1. isolated slab with 2 metal-atom layers built from bulk P21/c Hf0.5Zr0.5O2 in the (-111) orientation, alternating Hf and Zr planes, in-plane lattice parameters relaxed, as-cut areas used, clean surfaces: r²SCAN+rVV10 (remark: the same calculation in HSE06 missed its lab check; the k-mesh can miss a band edge) E_vac − E_VBM(bulk) on the side with the higher vacuum level 7.23 eV, E_vac − E_VBM(bulk) on the side with the lower vacuum level 7.11 eV
2. isolated slab with 2 metal-atom layers built from bulk P21/c ZrO2 in the (-111) orientation, no adsorbates: r²SCAN+rVV10 (remark: not checked against measurements; the k-mesh can miss a band edge) ionisation potential averaged over the two faces 6.78 eV, EA (average of both surfaces) 2.61 eV, computed E_gap (counting any surface states) 4.17 eV
3. slab model of the tetragonal HfO2 (001) surface (P42/nmc, free-standing, 6 cation layers), indices for (a, b, c) = (3.6, 3.6, 5.2) Å, 2 HCl(ads) per 25 Å² on each side: r²SCAN+rVV10 (remark: not checked against measurements; sensitive to the arrangement of H; the k-mesh can miss a band edge) ionisation potential averaged over the two faces 8.09 eV, EA (average of both surfaces) 3.90 eV, computed E_gap (counting any surface states) 4.19 eV